First-principles data

Compound & Symmetry & Case & Method & Remark & Result \\
\hline
CrBe3 & Pm-3m & - & r²SCAN & - & modulus of rigidity 146 GPa; modulus of elasticity 339 GPa \\
cubic Ba$_{2}$LuTaO$_{6}$ & Fm$\bar{3}$m, cubic & no spin & HSE & - & theoretical smallest direct band-gap energy E$_{g}$,dir 5.07 eV; calculated density 8.19 g/cm³ \\
rhombohedral HfP$_{2}$Se$_{6}$ & R3, rhombohedral & - & r2SCAN+rVV10 & - & calculated density 4.91 g/cm³; cohesive energy (E$_{coh}$) 3.92 eV atom⁻¹ \\
triclinic Ni$_{2}$Co$_{2}$SeS$_{7}$ & P1, triclinic & - & r²SCAN & - & energy above the convex hull of competing phases 23 meV/atom; Fermi-level density of states 0.15 per eV per atom \\
Zr2SnO5 & P21/c & - & r2SCAN+rVV10 & - & mean atomic volume 13.1 Å³ per atom \\
La2SnO5 & P63/mmc & - & r2SCAN+rVV10 & - & mean atomic volume 16.8 Å³ per atom \\
monoclinic Na$_{3}$Ni(AsO$_{4}$)(CO$_{3}$) & P2$_{1}$/m, monoclinic & - & HSE & - & Young's modulus E from the HSE06 hybrid functional 73 GPa; shear modulus calculated with the HSE06 hybrid functional 28 GPa; Heyd–Scuseria–Ernzerhof (HSE06) bulk modulus B 65 GPa; ratio of Young's modulus to density 21.2 GPa cm³/g \\
tetragonal Mn$_{5}$AgAs$_{2}$ & I4/mcm, tetragonal & - & r2SCAN+rVV10 & - & magnetization M 0.00 Bohr magnetons per atom \\
Cu2Be2O5 & P1 & - & r²SCAN & - & enthalpy of formation -1.63 eV atom⁻¹ \\
monoclinic BiNbSe$_{4}$ & P2/c, monoclinic & - & r2SCAN+rVV10 & - & theoretical band-gap energy 0.00 eV \\
monoclinic CrSi$_{3}$ & C2/m, monoclinic & - & r²SCAN & - & theoretical band-gap energy 0.00 eV \\
monoclinic ScMoO$_{2}$ & C2/c, monoclinic & - & a test of r2SCAN+U's magnetic order (no splitting calculated) & not an altermagnet & mean AM spin splitting at the HSE06 level 0.000 eV \\
rhombohedral MgIn$_{2}$As$_{2}$ & R$\bar{3}$m, rhombohedral & - & r2SCAN+rVV10 & - & enthalpy of formation -0.40 eV atom⁻¹ \\
FrCsPtSb2 & Cmcm & (350) surface & r2SCAN+rVV10 & - & surface energy σ 0.29 J/m^2 \\
orthorhombic NiCu$_{6}$Sn & Pmmn, orthorhombic & no spin & r²SCAN & - & mean atomic volume 12.7 Å³ per atom \\
orthorhombic Ba$_{2}$ReCO$_{3}$ & Immm, orthorhombic & - & r²SCAN & - & theoretical band-gap energy 0.00 eV \\
tetragonal MnTiO$_{4}$ & I4$_{1}$md, tetragonal & - & r2SCAN+U & - & largest atom-resolved magnetic moment 2.56 μ_B; magnetization 0.00 T; energy of the lowest non-ferromagnetic order relative to the ferromagnetic state -5.9 meV per magnetic atom \\
triclinic Cd$_{3}$InCr$_{8}$AsSe$_{3}$S$_{12}$ & P1, triclinic & - & r²SCAN & - & mean atomic volume 20.2 Å³ per atom \\
orthorhombic MgMn$_{4}$Ge$_{3}$ & Pnma, orthorhombic & - & r²SCAN & - & mean atomic volume 15.1 Å³ per atom \\
monoclinic YCo$_{3}$Ag$_{3}$ & P2$_{1}$/m, monoclinic & - & r²SCAN & the magnetic order is undecided & largest atom-resolved magnetic moment 2.01 μ_B; magnetization 0.56 T; abs(P(E$_{F}$)) 36 %; energy of the lowest non-ferromagnetic order relative to the ferromagnetic state 0.0 meV per magnetic atom \\
orthorhombic SrMg$_{4}$O$_{5}$ & Cmcm, orthorhombic & - & r²SCAN & - & enthalpy of formation -2.90 eV atom⁻¹ \\
monoclinic Y$_{3}$B$_{2}$ & P2$_{1}$/m, monoclinic & - & r²SCAN & - & theoretical band-gap energy 0.00 eV \\
K2Sr3Si8 & P1 & no spin & r²SCAN & - & mean atomic volume 29.8 Å³ per atom \\
cubic Ba$_{3}$SrHf$_{2}$Re$_{2}$O$_{12}$ & Pn$\bar{3}$m, cubic & - & r²SCAN & - & largest atom-resolved magnetic moment 1.35 μ_B; magnetization 0.00 T; energy of the lowest non-ferromagnetic order relative to the ferromagnetic state -109 meV per magnetic atom \\
triclinic Zn$_{3}$VO$_{5}$ & P$\bar{1}$, triclinic & - & r2SCAN+U & - & calculated density 5.74 g/cm³; energy above the convex hull of competing phases 86 meV/atom \\
triclinic AlVO$_{4}$ & P$\bar{1}$, triclinic & - & r²SCAN & - & enthalpy of formation -2.80 eV atom⁻¹ \\
tetragonal Mg$_{2}$NbN$_{3}$ & P4$_{2}$/mnm, tetragonal & - & r²SCAN & - & theoretical band-gap energy 2.17 eV \\
monoclinic AlRhZrO$_{5}$ & Cc, monoclinic & - & r²SCAN & - & magnetization M 0.00 Bohr magnetons per atom \\
Li2BiIO5 & P1 & - & r²SCAN & - & mean atomic volume 13.4 Å³ per atom \\
orthorhombic InSn$_{2}$Sb & Pmmn, orthorhombic & - & r2SCAN+rVV10 & - & bulk modulus 43 GPa \\
triclinic ZrNbSi$_{2}$ & P$\bar{1}$, triclinic & - & r²SCAN & - & enthalpy of formation -0.78 eV atom⁻¹ \\
rhombohedral Mg$_{2}$FeRuO$_{6}$ & R3, rhombohedral & - & r²SCAN & - & largest atom-resolved magnetic moment 3.80 μ_B; magnetization 0.23 T; energy of the lowest non-ferromagnetic order relative to the ferromagnetic state -47.4 meV per magnetic atom \\